DFT results

formula & system & method & remark & harmonic wavenumber [cm-1] & harmonic wavenumber with D in place of H [cm-1] \\
\hline
hydroxylated monoclinic HfO2(-111) with terminal and bridging OH densities of 2.3 and 2.3 nm⁻² respectively & band of the O-H stretch of hydrogen-bonded OH bonded to two Hf (the higher in wavenumber of 2 such; one mode per cell) at the reacting site after the step O-H* + Si2Cl6 → O-Si(SiCl3)Cl2* + HCl (SiCl3 = trichlorosilyl), slab model with a cell area of 1.3 nm² & r2SCAN+rVV10 & such values missed their lab check in r2SCAN+rVV10; the product may have lower forms & 3480 & 2535 \\